Simulation summary

Crystal, System, Method, Remark, Mean size of the quadrupole coupling C_Q of ¹¹⁵In (over all) [MHz], Mean size of the quadrupole coupling C_Q of ¹¹⁵In (over the 11 bonded to 5 O) [MHz], Mean size of the quadrupole coupling C_Q of ¹¹⁵In (over the 13 bonded to 6 O) [MHz]
"a-InGaZnO4 (low density, 5.53 g/cc)", "24 In atoms, defect-free, quenched sample 1", HSE06 on r2SCAN geometries, "such values missed their lab check, which had only other elements; a learned potential made the glass", 216, 239, 197